Calculated properties

| Crystal | Space group | Case | Functional | Remark | Result |
|---|---|---|---|---|---|
| TiSi2 | Fddd | randomly placed interstitial N atoms, 11.9 per 100 lattice sites, atoms at rest, averaged over directions | r2SCAN + Kubo-Greenwood on PBEsol geometries | not checked against measurements; a cell changed shape, which a film might not allow | residual electrical resistivity 165 μΩ·cm; concentration-normalised residual resistivity of the defects 14 μΩ cm per % of sites |
| PdAl | P2₁3 | random substitution of palladium by aluminum, 12% of Pd sites, equivalent to 6.2 per 100 total lattice sites, no thermal vibrations, isotropic average | LDA + Kubo-Greenwood on PBEsol geometries | not checked against measurements | residual electrical resistivity 73.2 μΩ·cm; concentration-normalised residual resistivity of the defects 12 μΩ cm per % of sites |
| IrSi | Pnma | disorder due to antisite defects, long-range order parameter S = 0.50, with 1 fully ordered and 0 fully disordered, static lattice, directionally averaged | PBEsol + Kubo-Greenwood | not checked against measurements; the true value may be far higher, owing to localization; part may come from the host's own distortion; the lattice partly rebuilt itself on relaxing; a cell changed shape, which a film might not allow; not fully relaxed | residual electrical resistivity 306 μΩ·cm |
| CuAl2 | I4/mcm | randomly placed interstitial N atoms, 11.9 per 100 lattice sites, atoms at rest, averaged over directions | LDA + Kubo-Greenwood on PBEsol geometries | not checked against measurements; a cell changed shape, which a film might not allow | residual electrical resistivity 80.0 μΩ·cm; concentration-normalised residual resistivity of the defects 6.7 μΩ cm per % of sites |
| Al₃Sc | Pm-3m | disorder due to antisite defects, long-range order parameter S = 0.00, with 1 fully ordered and 0 fully disordered, static lattice, directionally averaged | PBEsol + Kubo-Greenwood | not checked against measurements; the lattice partly rebuilt itself on relaxing; a cell changed shape, which a film might not allow | residual electrical resistivity 98.1 μΩ·cm |
| Ta | Im-3m | randomly distributed C interstitials, mean over directions with stationary atoms, 3.0 defects for every 100 sites of the host lattice | r2SCAN + Kubo-Greenwood on PBEsol geometries | not checked against measurements | residual electrical resistivity 15.6 μΩ·cm; concentration-normalised residual resistivity of the defects 5.2 μΩ cm per % of sites |
| WSi2 | I4/mmm | randomly placed interstitial N atoms, 5.8 per 100 lattice sites, atoms at rest, averaged over directions | PBEsol + Kubo-Greenwood | not checked against measurements; the cells have too few levels near the Fermi level for a sure extrapolation; the true value may be far higher, owing to localization; the host has few or slow carriers, so it may be off severalfold | residual electrical resistivity 379 μΩ·cm; concentration-normalised residual resistivity of the defects 65 μΩ cm per % of sites |
| RhAl | Pm-3m | random substitution of rhodium by aluminum, 6% of Rh sites, equivalent to 2.8 per 100 total lattice sites, no thermal vibrations, isotropic average | r2SCAN + Kubo-Greenwood on PBEsol geometries | not checked against measurements; over 15% unsure, as the sampled cells differ | residual electrical resistivity 51.6 μΩ·cm; concentration-normalised residual resistivity of the defects 18 μΩ cm per % of sites |
| VSi₂ | P6₂22 | randomly distributed substitutional V on Si sites, 9% of Si sites, equivalent to 5.8 per 100 total lattice sites, no thermal vibrations, isotropic average | LDA + Kubo-Greenwood on PBEsol geometries | not checked against measurements; the host has few or slow carriers, so it may be off severalfold | residual electrical resistivity 169 μΩ·cm; concentration-normalised residual resistivity of the defects 29 μΩ cm per % of sites |
| RuSi | Pm-3m | randomly distributed Ru vacancies, 24% of Ru sites, equivalent to 11.8 per 100 total lattice sites, no thermal vibrations, isotropic average | PBEsol + Kubo-Greenwood | not checked against measurements; over 15% unsure, as the sampled cells differ | residual electrical resistivity 106 μΩ·cm; concentration-normalised residual resistivity of the defects 9.0 μΩ cm per % of sites |
| RuAl | Pm-3m | randomly distributed Al vacancies, 6% of Al sites, equivalent to 2.8 per 100 total lattice sites, no thermal vibrations, isotropic average | PBEsol + Kubo-Greenwood | not checked against measurements; run without spin, though such a defect may be magnetic | residual electrical resistivity 16.9 μΩ·cm; concentration-normalised residual resistivity of the defects 6.0 μΩ cm per % of sites |
| NiSi₂ | Fm-3m | randomly distributed Si vacancies, 4% of Si sites, equivalent to 2.9 per 100 total lattice sites, no thermal vibrations, isotropic average | LDA + Kubo-Greenwood on PBEsol geometries | not checked against measurements | residual electrical resistivity 34.6 μΩ·cm; concentration-normalised residual resistivity of the defects 12 μΩ cm per % of sites |
| Os2Al3 | I4/mmm | randomly placed Os atoms on Al sites, 6.0 per 100 lattice sites, or 10% of the Al sites, begun with parallel moments, atoms at rest, averaged over directions, two spin channels in parallel | r2SCAN + Kubo-Greenwood on PBEsol geometries | not checked against measurements; over 15% unsure, as the sampled cells differ; spin mixing could raise it; some moments ended antiparallel, which may not be the lowest order; this functional tends to overestimate metals' moments | residual electrical resistivity 232 μΩ·cm; concentration-normalised residual resistivity of the defects 39 μΩ cm per % of sites |
| MoSi₂ | I4/mmm | randomly distributed N interstitials, mean over directions with stationary atoms, 3.2 defects for every 100 sites of the host lattice | LDA + Kubo-Greenwood on PBEsol geometries | not checked against measurements; over 15% unsure, as the sampled cells differ; the extrapolation to zero broadening is over 20% unsure; the cells have too few levels near the Fermi level for a sure extrapolation; the host has few or slow carriers, so it may be off severalfold | residual electrical resistivity 166 μΩ·cm; concentration-normalised residual resistivity of the defects 52 μΩ cm per % of sites |
| TaSi₂ | P6₂22 | randomly distributed Si vacancies, 5% of Si sites, equivalent to 3.2 per 100 total lattice sites, no thermal vibrations, isotropic average | PBEsol + Kubo-Greenwood | not checked against measurements | residual electrical resistivity 106 μΩ·cm; concentration-normalised residual resistivity of the defects 33 μΩ cm per % of sites |
| Ru₂Al₃ | I4/mmm | random substitution of aluminum by ruthenium, 10% of Al sites, equivalent to 6.0 per 100 total lattice sites, no thermal vibrations, isotropic average | LDA + Kubo-Greenwood on PBEsol geometries | not checked against measurements; over 15% unsure, as the sampled cells differ; run without spin, though such a defect may be magnetic | residual electrical resistivity 175 μΩ·cm; concentration-normalised residual resistivity of the defects 29 μΩ cm per % of sites |
| TiSi | Pnma | randomly placed Si atoms on Ti sites, 6.2 per 100 lattice sites, or 12% of the Ti sites, atoms at rest, averaged over directions | r2SCAN + Kubo-Greenwood on PBEsol geometries | not checked against measurements; may be somewhat high, as the method gives the perfect crystal a resistivity too; the host has few or slow carriers, so it may be off severalfold; many defects may have changed form on relaxing | residual electrical resistivity 161 μΩ·cm; concentration-normalised residual resistivity of the defects 26 μΩ cm per % of sites |
| a-Rh₈₀P₂₀ | - | quenched from the melt, no thermal motion | LDA + Kubo-Greenwood on PBEsol geometries | the same calculation in r2SCAN missed its lab check on glasses; a learned potential made the glass | ρ0 95.7 μΩ·cm |
| CoSi2 | Fm-3m | randomly placed P atoms on Si sites, 12.1 per 100 lattice sites, or 18% of the Si sites, atoms at rest, averaged over directions | r2SCAN + Kubo-Greenwood on PBEsol geometries | not checked against measurements; the extrapolation to zero broadening is over 20% unsure | residual electrical resistivity 9.4 μΩ·cm; concentration-normalised residual resistivity of the defects 0.78 μΩ cm per % of sites |
| TiAl | P4/mmm | disorder due to antisite defects, long-range order parameter S = 0.75, with 1 fully ordered and 0 fully disordered, static lattice, directionally averaged | LDA + Kubo-Greenwood on PBEsol geometries | not checked against measurements | residual electrical resistivity 128 μΩ·cm |
| WC | P-6m2 | randomly distributed C vacancies, 12% of C sites, equivalent to 5.9 per 100 total lattice sites, no thermal vibrations, isotropic average | r2SCAN + Kubo-Greenwood on PBEsol geometries | not checked against measurements; the extrapolation to zero broadening is over 20% unsure | residual electrical resistivity 113 μΩ·cm; concentration-normalised residual resistivity of the defects 19 μΩ cm per % of sites |
| TaN | Fm-3m | random substitution of nitrogen by hydrogen, 12% of N sites, equivalent to 5.8 per 100 total lattice sites, no thermal vibrations, isotropic average | PBEsol + Kubo-Greenwood | not checked against measurements; may be somewhat high, as the method gives the perfect crystal a resistivity too; the perfect host distorts too; part may come from the host's own distortion | residual electrical resistivity 82.7 μΩ·cm; concentration-normalised residual resistivity of the defects 14 μΩ cm per % of sites |
| Mo₃Al | Pm-3n | randomly distributed Mo vacancies, 16% of Mo sites, equivalent to 12.0 per 100 total lattice sites, no thermal vibrations, isotropic average | PBEsol + Kubo-Greenwood | not checked against measurements | residual electrical resistivity 155 μΩ·cm; concentration-normalised residual resistivity of the defects 13 μΩ cm per % of sites |
| Al₃Zr | Pm-3m | randomly distributed Al vacancies, 8% of Al sites, equivalent to 5.8 per 100 total lattice sites, no thermal vibrations, isotropic average | r2SCAN + Kubo-Greenwood on PBEsol geometries | not checked against measurements | residual electrical resistivity 36.0 μΩ·cm; concentration-normalised residual resistivity of the defects 6.2 μΩ cm per % of sites |
| Ir | Fm-3m | random substitution of iridium by phosphorus, mean over directions with stationary atoms, 2.9 defects for every 100 sites of the host lattice | PBEsol + Kubo-Greenwood | not checked against measurements; spin-orbit coupling, which is left out, would probably raise it | residual electrical resistivity 14.6 μΩ·cm; concentration-normalised residual resistivity of the defects 5.1 μΩ cm per % of sites |
| TaC | Fm-3m | randomly placed N atoms on C sites, 12.0 per 100 lattice sites, or 24% of the C sites, atoms at rest, averaged over directions | r2SCAN + Kubo-Greenwood on PBEsol geometries | not checked against measurements | residual electrical resistivity 21.2 μΩ·cm; concentration-normalised residual resistivity of the defects 1.8 μΩ cm per % of sites |
| IrAl | Pm-3m | randomly distributed O interstitials, mean over directions with stationary atoms, 11.8 defects for every 100 sites of the host lattice | r2SCAN + Kubo-Greenwood on PBEsol geometries | not checked against measurements; over 15% unsure, as the sampled cells differ; spin-orbit coupling, which is left out, would probably raise it; a cell changed shape, which a film might not allow; not fully relaxed | residual electrical resistivity 237 μΩ·cm; concentration-normalised residual resistivity of the defects 20 μΩ cm per % of sites |
| TiN | Fm-3m | random substitution of nitrogen by hydrogen, 24% of N sites, equivalent to 12.0 per 100 total lattice sites, no thermal vibrations, isotropic average | r2SCAN + Kubo-Greenwood on PBEsol geometries | not checked against measurements | residual electrical resistivity 144 μΩ·cm; concentration-normalised residual resistivity of the defects 12 μΩ cm per % of sites |
| NiSi | Pnma | randomly distributed O interstitials, mean over directions with stationary atoms, 12.0 defects for every 100 sites of the host lattice | PBEsol + Kubo-Greenwood | not checked against measurements; a cell changed shape, which a film might not allow; not fully relaxed | residual electrical resistivity 163 μΩ·cm; concentration-normalised residual resistivity of the defects 14 μΩ cm per % of sites |
| Pd₂Al₃ | P-3m1 | random substitution of aluminum by palladium, 10% of Al sites, equivalent to 6.0 per 100 total lattice sites, no thermal vibrations, isotropic average | PBEsol + Kubo-Greenwood | not checked against measurements | residual electrical resistivity 42.5 μΩ·cm; concentration-normalised residual resistivity of the defects 7.1 μΩ cm per % of sites |
| NiAl | Pm-3m | randomly distributed Al vacancies, 12% of Al sites, equivalent to 6.1 per 100 total lattice sites, no thermal vibrations, isotropic average | LDA + Kubo-Greenwood on PBEsol geometries | not checked against measurements | residual electrical resistivity 21.8 μΩ·cm; concentration-normalised residual resistivity of the defects 3.6 μΩ cm per % of sites |
| Mo | Im-3m | random substitution of molybdenum by silicon, mean over directions with stationary atoms, 3.0 defects for every 100 sites of the host lattice | LDA + Kubo-Greenwood on PBEsol geometries | not checked against measurements | residual electrical resistivity 19.2 μΩ·cm; concentration-normalised residual resistivity of the defects 6.4 μΩ cm per % of sites |